Relaxed structures from a DFT study of Pd on Ga's site in InGaAs2 (P-4m2)

They can include metastable forms and reference structures, such as a clean host or a free molecule. Learned potentials proposed many of the starting structures, and made any amorphous part.

A periodic cell (As128Ga63In64Pd, charge -1, net moment 2 μB), relaxed in HSE06:
256
Lattice="-16.6389 0 11.8529 16.6389 0 11.8529 0 16.6389 -11.8529" pbc="T T T"
As 0.006 14.539 -10.254
Ga -2.073 14.559 -8.892
As 2.079 16.523 -7.604
In 0.048 16.61 -5.973
In 4.111 16.61 -5.973
In -0.001 8.308 -5.92
In -4.16 12.48 -5.929
In -0.002 12.469 -5.921
In 4.161 12.469 -5.921
As 0.001 6.233 -4.32
As -4.162 10.399 -4.334
As -0.003 10.39 -4.326
As 4.162 10.39 -4.326
As -8.323 14.562 -4.327
As -4.161 14.56 -4.334
As -0.003 14.554 -4.332
As 4.162 14.554 -4.332
As 8.319 14.56 -4.334
Ga -2.078 6.232 -2.952
Ga -6.24 10.399 -2.964
Ga -2.084 10.395 -2.962
Ga 2.079 10.393 -2.959
Ga -10.402 14.567 -2.952
Ga -6.239 14.56 -2.965
Ga -2.079 14.556 -2.968
Ga 2.079 14.552 -2.971
Ga 6.237 14.556 -2.968
Ga 10.397 14.56 -2.965
Ga 2.079 6.227 -2.943
As -2.085 8.32 -1.594
As 2.079 8.319 -1.589
As -6.24 12.479 -1.595
As -2.084 12.478 -1.596
As 2.079 12.477 -1.595
As 6.242 12.478 -1.596
In -4.158 4.157 0.001
In -8.32 8.32 0.002
In -4.162 8.317 0.003
In -0.006 8.323 0.002
In 4.165 8.323 0.002
In 8.32 8.317 0.003
In -12.474 12.475 0.002
In -8.318 12.482 0.003
In -4.16 12.479 0.002
In -0.003 12.485 -0.003
In 4.161 12.485 -0.003
In 8.319 12.479 0.002
In 12.477 12.482 0.003
In 0.007 0.028 0.055
In 0.007 4.132 0.055
In 4.152 4.132 0.055
As -4.159 2.08 1.598
As -8.324 6.235 1.591
As -4.161 6.239 1.596
As 8.32 6.239 1.597
As 0.006 6.259 1.599
As 4.153 6.259 1.599
As -12.48 10.387 1.594
As -8.321 10.399 1.598
As -4.16 10.4 1.598
As 0 10.411 1.594
As 4.159 10.411 1.594
As 8.318 10.4 1.598
As 12.479 10.399 1.598
As -12.486 14.539 1.599
As -8.319 14.56 1.597
As -4.156 14.564 1.591
As 0.001 14.569 1.589
As 4.158 14.569 1.589
As 8.314 14.564 1.591
As 12.478 14.56 1.596
As 0.065 2.08 1.665
As 4.094 2.08 1.665
Ga -2.053 2.08 2.945
Ga 6.212 2.08 2.945
Ga -6.242 6.236 2.959
Ga -2.073 6.24 2.961
Ga 6.231 6.24 2.961
Ga 2.079 6.348 2.991
Ga -10.403 10.395 2.966
Ga -6.24 10.399 2.965
Ga -2.077 10.404 2.966
Ga 6.236 10.404 2.966
Ga 10.399 10.399 2.965
Ga 14.562 10.395 2.966
Ga 2.079 10.456 2.965
Ga -14.56 14.45 2.991
Ga -10.408 14.559 2.961
Ga -6.238 14.563 2.959
Ga -2.077 14.565 2.961
Ga 2.079 14.584 2.961
Ga 6.235 14.565 2.961
Ga 10.397 14.563 2.959
Pd 2.08 2.08 3.146
As 2.079 4.276 4.249
As -2.072 -0.001 4.326
As -6.241 4.159 4.332
As -2.072 4.16 4.326
As 6.231 4.161 4.326
As -10.402 8.313 4.332
As -6.243 8.317 4.33
As -2.08 8.323 4.332
As 6.239 8.323 4.332
As 10.401 8.317 4.33
As 2.079 8.412 4.345
As -14.56 12.387 4.345
As -10.4 12.476 4.332
As -6.238 12.482 4.33
As -2.079 12.486 4.332
As 2.079 12.521 4.337
As 6.237 12.486 4.332
As 10.396 12.482 4.33
As 14.559 12.476 4.332
In -8.32 0.003 5.929
In -4.149 -0.001 5.917
In 8.307 -0.001 5.917
In -12.48 4.154 5.937
In -8.32 4.157 5.929
In -4.149 4.161 5.917
In 0.048 4.189 5.88
In 4.111 4.189 5.88
In 8.307 4.161 5.917
In 12.478 4.157 5.929
In -12.479 8.308 5.933
In -8.321 8.315 5.928
In -4.16 8.319 5.924
In -0.002 8.329 5.932
In 4.161 8.33 5.932
In 8.318 8.319 5.924
In 12.48 8.315 5.928
In -8.321 12.48 5.924
In -4.159 12.483 5.928
In -0.001 12.49 5.933
In 4.16 12.49 5.933
In 8.318 12.483 5.928
As -12.482 2.08 7.538
As -8.323 2.08 7.529
As -4.157 2.08 7.512
As 0.016 2.08 7.463
As 4.143 2.08 7.463
As 8.316 2.08 7.512
As 12.482 2.08 7.529
As -12.482 6.233 7.533
As -8.322 6.237 7.526
As -4.161 6.239 7.519
As -0.003 6.245 7.52
As 4.162 6.245 7.52
As 8.319 6.239 7.519
As 12.481 6.237 7.526
As -8.318 10.399 7.519
As -4.162 10.4 7.519
As -0.003 10.409 7.527
As 4.162 10.409 7.527
As 8.321 10.4 7.519
As -4.158 14.562 7.526
As 0.001 14.566 7.532
As 4.157 14.566 7.532
Ga -14.56 2.08 8.921
Ga -10.402 2.08 8.908
Ga -6.234 2.08 8.886
Ga -2.056 2.08 8.851
Ga 2.079 2.08 8.85
Ga 6.215 2.08 8.851
Ga 10.393 2.08 8.886
Ga 14.56 2.08 8.908
Ga -10.402 6.232 8.901
Ga -6.238 6.239 8.888
Ga -2.078 6.243 8.885
Ga 2.079 6.247 8.882
Ga 6.237 6.243 8.885
Ga 10.397 6.239 8.888
Ga -10.397 10.395 8.891
Ga -6.24 10.399 8.889
Ga -2.084 10.403 8.891
Ga 2.079 10.406 8.894
Ga 6.242 10.403 8.891
Ga -2.078 14.567 8.901
Ga 2.079 14.571 8.91
As -2.075 0.007 10.241
As 2.079 0.004 10.239
As 6.234 0.007 10.241
As -2.075 4.153 10.241
As 2.079 4.155 10.239
As 6.234 4.153 10.241
As -10.414 0.001 10.277
As -6.239 0.001 10.257
As 10.398 0.001 10.257
As -14.56 4.159 10.289
As -10.414 4.159 10.277
As -6.239 4.159 10.257
As 10.398 4.159 10.257
As 14.572 4.159 10.277
As -10.396 8.32 10.259
As -6.239 8.319 10.258
As -2.084 8.321 10.257
As 2.079 8.322 10.258
As 6.242 8.321 10.257
As 10.398 8.319 10.258
As -6.241 12.479 10.258
As -2.085 12.478 10.259
As 2.079 12.48 10.264
As 6.243 12.479 10.259
In -4.152 0.004 11.843
In 0.003 0.004 11.838
In 4.156 0.004 11.838
In 8.311 0.004 11.843
In -4.152 4.156 11.843
In 0.003 4.156 11.838
In 4.156 4.156 11.838
In 8.311 4.156 11.843
In -12.487 0.028 11.908
In -8.322 0.003 11.854
In 12.481 0.003 11.854
In -8.322 4.157 11.854
In -4.16 8.32 11.855
In -0.003 8.314 11.85
In 4.161 8.314 11.85
In -0.006 12.475 11.855
As -4.156 2.08 13.445
As 0.001 2.08 13.441
As 4.157 2.08 13.441
As 8.315 2.08 13.445
As -4.156 6.235 13.444
As 0.001 6.23 13.442
As 4.158 6.23 13.442
As 0 10.387 13.447
As -8.321 2.08 13.451
Ga -6.24 2.08 14.814
Ga -2.076 2.08 14.814
Ga 2.079 2.08 14.814
Ga 6.235 2.08 14.814
Ga 10.399 2.08 14.814
Ga -6.238 6.236 14.812
Ga -2.077 6.234 14.814
Ga 2.079 6.214 14.814
Ga 6.235 6.234 14.814
Ga 2.079 10.342 14.818
As -10.408 -0.001 16.179
As -6.239 0.001 16.185
As -2.078 0.003 16.188
As 2.079 0.012 16.191
As 6.236 0.003 16.187
As 10.398 0.001 16.185
As 2.079 4.147 16.191
As -6.239 4.159 16.185
As -2.078 4.157 16.188
As 6.237 4.157 16.188
As -2.079 8.313 16.185
As 2.079 8.278 16.19
In -4.161 0.003 17.782
In -0.001 0.006 17.79
In 4.159 0.006 17.79
In -0.001 4.154 17.79
As 0.002 2.08 19.391
As -2.067 0.001 22.13
As 2.079 0.001 22.142

A periodic cell (As128Ga63In64Pd, charge -1), relaxed in HSE06:
256
Lattice="-16.6389 0 11.8529 16.6389 0 11.8529 0 16.6389 -11.8529" pbc="T T T"
As -0.006 14.523 -10.249
As 2.08 16.557 -7.71
As -2.116 16.633 -7.53
In 0.051 16.632 -6.047
In 4.108 16.632 -6.047
In 0.004 8.297 -5.908
In -0.005 12.465 -5.926
In -4.174 16.628 -5.927
As 0.006 14.578 -4.377
As 4.153 14.578 -4.377
As 0.01 6.225 -4.297
As -4.163 10.397 -4.334
As -0.003 10.389 -4.327
As 4.162 10.389 -4.327
As -8.33 14.564 -4.316
As -4.166 14.551 -4.333
As 8.325 14.551 -4.333
Ga -6.24 10.399 -2.963
Ga -2.084 10.398 -2.965
Ga 2.079 10.394 -2.96
Ga -6.239 14.556 -2.961
Ga -2.066 14.566 -2.992
Ga 2.079 14.562 -2.999
Ga 6.225 14.566 -2.992
Ga 10.398 14.556 -2.961
Ga -2.073 6.225 -2.934
Ga 2.08 6.21 -2.901
Ga -10.407 14.573 -2.934
As -2.088 8.325 -1.593
As 2.08 8.323 -1.58
As -6.237 12.476 -1.592
As -2.075 12.489 -1.61
As 2.08 12.489 -1.611
As 6.234 12.489 -1.61
As -6.229 16.637 -1.599
As 10.388 16.637 -1.599
In -4.164 8.324 0.006
In -0.011 8.333 0.001
In 4.17 8.333 0.001
In 8.324 8.324 0.006
In -12.469 12.466 0.001
In -8.315 12.475 0.006
In -4.15 12.485 -0.005
In 0.002 12.493 -0.011
In 4.157 12.493 -0.011
In 8.309 12.485 -0.005
In 12.474 12.475 0.006
In -8.306 16.635 0
In 12.465 16.635 0
In -0.007 0.051 0.122
In -0.006 4.108 0.121
In 4.165 4.108 0.121
As -4.257 2.08 1.582
As -8.336 6.231 1.588
As -4.173 6.244 1.597
As 8.332 6.244 1.597
As -0.006 6.275 1.604
As 4.165 6.275 1.604
As -12.48 10.377 1.592
As -8.323 10.39 1.597
As -4.157 10.408 1.597
As 0 10.422 1.592
As 4.159 10.422 1.592
As 8.316 10.408 1.597
As 12.482 10.39 1.597
As -12.474 14.523 1.604
As -8.307 14.555 1.597
As -4.144 14.567 1.588
As 0.006 14.575 1.585
As 4.153 14.575 1.585
As 8.303 14.568 1.588
As 12.466 14.555 1.597
As -0.081 2.08 1.785
As 4.24 2.08 1.785
Ga -2.207 2.08 2.954
Pd 2.08 2.08 2.965
Ga -6.255 6.235 2.959
Ga -2.088 6.247 2.963
Ga 6.247 6.247 2.963
Ga 2.079 6.367 2.973
Ga -10.405 10.384 2.968
Ga -6.24 10.399 2.964
Ga -2.075 10.414 2.967
Ga 6.234 10.414 2.967
Ga 10.399 10.399 2.964
Ga 2.08 10.463 2.964
Ga -14.559 14.431 2.973
Ga -10.392 14.551 2.964
Ga -6.225 14.564 2.959
Ga -2.068 14.571 2.963
Ga 2.08 14.59 2.963
Ga 6.227 14.571 2.964
Ga 10.384 14.564 2.959
Ga 14.551 14.551 2.964
As 2.079 4.241 4.142
As -6.263 4.159 4.335
As -2.116 4.165 4.323
As 6.275 4.165 4.323
As -10.408 8.303 4.339
As -6.249 8.316 4.33
As -2.085 8.333 4.33
As 6.244 8.333 4.33
As 10.408 8.316 4.33
As 2.08 8.417 4.345
As -14.559 12.382 4.345
As -10.395 12.466 4.33
As -6.231 12.482 4.33
As -2.072 12.495 4.339
As 2.08 12.527 4.342
As 6.231 12.495 4.339
As 10.39 12.482 4.33
As 14.554 12.466 4.33
As -10.364 16.633 4.323
In 0.051 4.166 5.806
In 4.108 4.166 5.806
In -8.334 0.002 5.938
In -8.334 4.157 5.938
In -4.174 4.171 5.926
In 8.333 4.171 5.926
In 12.493 4.157 5.938
In -12.484 8.297 5.945
In -8.326 8.31 5.932
In -4.164 8.324 5.921
In -0.005 8.333 5.927
In 4.164 8.333 5.927
In 8.323 8.324 5.921
In 12.485 8.31 5.932
In -12.475 12.466 5.927
In -8.315 12.475 5.921
In -4.154 12.489 5.932
In 0.004 12.501 5.945
In 4.155 12.501 5.945
In 8.313 12.489 5.932
In 12.474 12.475 5.921
In -8.306 16.628 5.926
In -12.486 4.149 5.954
As 0.019 2.08 7.424
As 4.14 2.08 7.424
As -8.33 2.08 7.538
As -4.164 2.08 7.507
As 8.323 2.08 7.507
As 12.489 2.08 7.538
As -8.33 6.234 7.537
As -4.166 6.248 7.52
As 0.006 6.22 7.476
As 4.153 6.22 7.476
As 8.325 6.248 7.52
As 12.489 6.234 7.537
As -8.317 10.397 7.519
As -4.163 10.402 7.519
As -0.003 10.41 7.526
As 4.162 10.41 7.526
As 8.322 10.402 7.519
As -4.15 14.564 7.537
As -12.489 2.08 7.563
As -12.49 6.225 7.556
As 0.01 14.574 7.556
As 4.149 14.574 7.556
Ga -2.051 2.08 8.828
Ga 2.08 2.08 8.818
Ga 6.21 2.08 8.828
Ga -10.402 2.08 8.927
Ga -6.235 2.08 8.887
Ga 10.394 2.08 8.887
Ga 14.561 2.08 8.927
Ga -10.407 6.226 8.919
Ga -6.239 6.243 8.892
Ga -2.066 6.233 8.861
Ga 2.079 6.237 8.853
Ga 6.225 6.233 8.861
Ga 10.398 6.243 8.892
Ga -10.396 10.398 8.888
Ga -6.24 10.399 8.89
Ga -2.084 10.4 8.888
Ga 2.08 10.405 8.893
Ga 6.243 10.4 8.888
Ga -2.073 14.573 8.919
Ga -14.559 2.08 8.962
Ga 2.079 14.588 8.952
As -2.065 0.01 10.224
As 2.08 0.009 10.217
As 6.225 0.01 10.224
As -2.065 4.149 10.224
As 6.225 4.149 10.224
As 2.079 4.15 10.217
As -2.075 8.309 10.243
As 2.079 8.309 10.242
As 6.234 8.309 10.243
As -10.419 0.007 10.304
As -10.419 4.153 10.304
As -6.229 4.162 10.254
As 10.388 4.162 10.254
As 14.578 4.153 10.304
As -10.392 8.325 10.26
As -6.237 8.322 10.261
As 10.396 8.322 10.261
As -6.242 12.476 10.261
As -2.088 12.473 10.26
As 2.079 12.475 10.273
As 6.247 12.473 10.26
As -14.559 0.019 10.356
As -14.559 4.141 10.356
In -4.138 0.004 11.835
In 0.01 0.007 11.826
In 4.149 0.007 11.826
In 8.297 0.004 11.835
In -4.138 4.155 11.835
In 0.01 4.153 11.826
In 4.149 4.153 11.826
In 8.297 4.155 11.835
In -4.15 8.313 11.848
In 0.002 8.306 11.842
In 4.157 8.306 11.842
In 8.309 8.313 11.848
In -8.306 4.164 11.853
In 12.465 4.164 11.853
In -0.011 12.466 11.854
In -12.473 0.051 11.974
As -8.223 2.08 13.435
As -4.112 2.08 13.438
As 0.015 2.08 13.434
As 4.144 2.08 13.434
As 8.271 2.08 13.438
As -4.144 6.231 13.441
As 0.006 6.223 13.437
As 4.153 6.223 13.437
As 0 10.377 13.445
Ga -10.272 2.08 14.807
Ga -6.176 2.08 14.816
Ga -2.049 2.08 14.817
Ga 2.079 2.08 14.816
Ga 6.208 2.08 14.817
Ga 10.335 2.08 14.816
Ga -6.225 6.235 14.812
Ga -2.068 6.227 14.816
Ga 2.08 6.208 14.816
Ga 6.227 6.227 14.816
Ga 2.079 10.335 14.817
Ga -2.075 10.384 14.82
As -6.217 0 16.188
As -2.064 0.006 16.195
As 2.08 0.015 16.199
As 6.223 0.006 16.195
As 10.376 0 16.188
As 2.08 4.144 16.199
As -6.217 4.159 16.188
As -2.064 4.154 16.195
As 6.223 4.154 16.195
As -2.072 8.303 16.192
As 2.08 8.271 16.194
In -4.146 0.002 17.791
In 0.006 0.01 17.807
In 4.153 0.01 17.807
In 0.007 4.149 17.807
As 0.009 2.08 19.416
As -2.061 0.006 22.157

A periodic cell (As128Ga63In64Pd, net moment 1 μB), relaxed in DD-r2SCAN (8% exact exchange):
256
Lattice="-16.578 0 11.8196 16.578 0 11.8196 0 16.578 -11.8196" pbc="T T T"
As -0.005 14.466 -10.223
As 2.072 16.44 -7.648
As -2.091 16.568 -7.51
In 0.031 16.565 -5.985
In 4.112 16.565 -5.985
In -0.008 12.416 -5.91
In -4.155 16.571 -5.909
As 0.006 6.206 -4.295
As -0.004 10.35 -4.312
As 4.147 10.35 -4.312
As -4.148 10.359 -4.319
As -8.301 14.513 -4.301
As -4.152 14.501 -4.318
As 0.006 14.51 -4.345
As 4.137 14.51 -4.345
As 8.295 14.501 -4.318
Ga -6.217 10.361 -2.956
Ga -2.077 10.362 -2.959
Ga 2.072 10.36 -2.955
Ga -6.221 14.505 -2.952
Ga -2.069 14.512 -2.975
Ga 2.072 14.506 -2.975
Ga 6.212 14.512 -2.975
Ga 10.364 14.505 -2.952
Ga -2.061 6.207 -2.93
Ga 2.072 6.205 -2.922
Ga -10.374 14.515 -2.93
As -2.082 8.295 -1.595
As 2.072 8.295 -1.588
As -6.215 12.432 -1.594
As -2.07 12.442 -1.607
As 2.072 12.44 -1.605
As 6.213 12.442 -1.607
In -4.15 4.147 0.005
In -4.15 8.293 0.004
In -0.01 8.311 -0.008
In 4.154 8.311 -0.008
In 8.293 8.293 0.004
In -8.285 12.429 0.004
In -4.139 12.439 -0.005
In -0.001 12.448 -0.009
In 4.144 12.448 -0.009
In 8.282 12.439 -0.005
In 12.428 12.429 0.004
In -8.285 16.575 0.005
In 12.428 16.575 0.005
In 0.017 0.024 0.089
In 0.017 4.12 0.089
In 4.127 4.12 0.089
As -4.169 2.072 1.593
As -8.3 6.21 1.588
As -4.154 6.221 1.596
As 8.298 6.221 1.596
As -0.005 6.256 1.596
As 4.148 6.256 1.596
As -12.433 10.339 1.591
As -8.291 10.354 1.594
As -4.144 10.368 1.594
As -0.001 10.383 1.591
As 4.145 10.383 1.591
As 8.287 10.368 1.594
As 12.434 10.354 1.594
As -12.43 14.466 1.596
As -8.28 14.501 1.596
As -4.134 14.512 1.588
As 0.003 14.52 1.586
As 4.14 14.52 1.586
As 8.278 14.512 1.588
As 12.424 14.501 1.596
As 0.031 2.072 1.736
As 4.112 2.072 1.736
Ga 2.072 6.375 2.949
Ga -14.506 14.347 2.95
Ga -2.107 2.072 2.967
Ga -6.229 6.215 2.952
Ga -2.078 6.231 2.952
Ga 6.222 6.231 2.952
Ga -10.364 10.347 2.956
Ga -6.217 10.361 2.956
Ga -2.071 10.375 2.956
Ga 2.072 10.431 2.951
Ga 6.214 10.375 2.956
Ga 10.361 10.361 2.956
Ga -10.356 14.492 2.952
Ga -6.206 14.508 2.952
Ga -2.065 14.515 2.953
Ga 2.072 14.536 2.952
Ga 6.208 14.515 2.953
Ga 10.349 14.508 2.952
Ga 14.5 14.492 2.952
Pd 2.072 2.072 3.167
As 2.072 4.282 4.172
As -6.23 4.145 4.318
As -2.091 4.155 4.31
As 6.234 4.155 4.31
As -10.366 8.276 4.319
As -6.226 8.286 4.315
As -2.078 8.301 4.314
As 6.222 8.301 4.314
As 10.369 8.286 4.315
As 2.072 8.397 4.331
As -14.506 12.325 4.331
As -10.356 12.421 4.314
As -6.208 12.436 4.315
As -2.068 12.446 4.319
As 6.212 12.446 4.319
As 10.352 12.437 4.315
As 14.5 12.421 4.314
As 2.072 12.482 4.323
As -10.344 16.567 4.31
In 0.031 4.157 5.835
In 4.112 4.157 5.835
In -8.3 0.004 5.919
In -12.437 4.136 5.925
In -8.3 4.141 5.919
In 12.443 4.141 5.919
In -4.155 4.151 5.91
In 8.299 4.151 5.91
In -16.577 8.272 5.919
In -12.435 8.272 5.919
In -8.296 8.28 5.916
In -4.151 8.293 5.905
In -0.008 8.307 5.909
In 4.151 8.307 5.909
In 8.294 8.293 5.905
In 12.44 8.28 5.916
In -12.427 12.416 5.909
In -8.284 12.43 5.905
In -4.138 12.443 5.916
In 0.001 12.45 5.919
In 4.143 12.45 5.919
In 8.281 12.443 5.916
In 12.427 12.43 5.905
In -8.279 16.571 5.91
As 0.018 2.072 7.431
As 4.125 2.072 7.431
As -12.44 2.072 7.53
As -8.302 2.072 7.521
As -4.15 2.072 7.494
As 8.293 2.072 7.494
As 12.445 2.072 7.521
As -12.44 6.206 7.524
As -8.301 6.209 7.519
As -4.152 6.222 7.502
As 0.006 6.213 7.475
As 4.137 6.213 7.475
As 8.295 6.222 7.502
As 12.445 6.209 7.519
As -8.286 10.359 7.501
As -4.148 10.363 7.501
As -0.004 10.372 7.508
As 4.147 10.372 7.508
As 8.291 10.363 7.501
As -4.133 14.513 7.519
As 0.006 14.517 7.524
As 4.138 14.517 7.524
Ga -2.055 2.072 8.82
Ga 2.072 2.072 8.818
Ga 6.198 2.072 8.82
Ga -2.069 6.21 8.845
Ga 2.072 6.216 8.844
Ga 6.212 6.21 8.845
Ga -14.506 2.072 8.908
Ga -10.372 2.072 8.896
Ga -6.219 2.072 8.865
Ga 10.362 2.072 8.865
Ga 14.515 2.072 8.896
Ga -10.374 6.207 8.889
Ga -6.221 6.218 8.867
Ga 10.364 6.218 8.867
Ga -10.357 10.362 8.861
Ga -6.217 10.361 8.864
Ga -2.077 10.36 8.861
Ga 2.072 10.362 8.864
Ga 6.221 10.36 8.861
Ga -2.061 14.515 8.889
Ga 2.072 14.517 8.898
As -6.215 0 10.225
As -2.063 0.009 10.2
As 2.072 0.007 10.197
As 6.207 0.009 10.2
As 10.358 0 10.225
As -6.215 4.144 10.225
As -2.063 4.135 10.2
As 2.072 4.137 10.197
As 6.207 4.135 10.2
As 10.358 4.145 10.225
As -10.353 8.295 10.225
As -6.215 8.291 10.226
As -2.07 8.281 10.212
As 2.072 8.282 10.215
As 6.213 8.281 10.212
As 10.358 8.291 10.226
As -6.22 12.432 10.226
As -2.082 12.427 10.225
As 2.072 12.427 10.232
As 6.225 12.427 10.225
As -10.384 0.008 10.269
As -14.506 4.137 10.28
As -10.384 4.136 10.269
As 14.528 4.137 10.269
In -4.132 0.004 11.807
In 0.005 0.007 11.801
In 4.138 0.007 11.801
In 8.275 0.004 11.807
In -8.285 4.147 11.825
In -4.132 4.14 11.807
In 0.005 4.138 11.801
In 4.138 4.138 11.801
In 8.275 4.14 11.807
In -4.139 8.284 11.815
In -0.001 8.275 11.81
In 4.144 8.275 11.81
In 8.282 8.284 11.815
In -0.01 12.411 11.812
In 4.154 12.411 11.812
In -12.451 0.024 11.909
As -8.266 2.072 13.413
As -4.13 2.072 13.408
As 0.005 2.072 13.404
As 4.139 2.072 13.404
As 8.274 2.072 13.408
As -4.134 6.21 13.407
As 0.003 6.202 13.405
As 4.14 6.202 13.405
As -0.001 10.339 13.41
Ga -10.327 2.072 14.787
Ga -6.197 2.072 14.778
Ga -2.061 2.072 14.774
Ga 2.072 2.072 14.773
Ga 6.205 2.072 14.774
Ga 10.341 2.072 14.778
Ga -6.206 6.215 14.772
Ga -2.065 6.207 14.773
Ga 2.072 6.186 14.772
Ga 6.208 6.207 14.773
Ga -2.071 10.347 14.775
Ga 2.072 10.291 14.77
As -6.204 0 16.137
As -2.064 0.005 16.141
As 2.072 0.015 16.144
As 6.208 0.005 16.141
As 10.348 0 16.137
As -6.204 4.145 16.137
As -2.064 4.14 16.141
As 2.072 4.13 16.144
As 6.208 4.14 16.141
As 2.072 8.24 16.142
As -2.068 8.276 16.138
In -4.135 0.003 17.739
In 0.003 0.008 17.745
In 4.141 0.008 17.745
In 0.003 4.136 17.745
As 0.006 2.072 19.35
As -2.05 0.008 22.089
As 2.072 0.007 22.099
